{"formula": "MnPd5", "sg": "P-62m", "xc": "r2SCAN", "remark": "not the ground state", "net spin moment [Bohr magnetons per atom]": 0.93}
{"formula": "CdI2-type vanadium ditelluride", "case": "+2.25% shear deformation between [1-100] and [11-20]", "xc": "r2SCAN+D3(BJ)", "net spin moment [Bohr magnetons per atom]": 0.43}
{"formula": "Ta3Fe", "sg": "P4/mmm", "xc": "SOGGA", "net spin moment [Bohr magnetons per atom]": 0.11}
{"formula": "NiZrF6", "sg": "R-3, rhombohedral", "xc": "PBEsol+SOC", "net spin moment [Bohr magnetons per atom]": 0.25}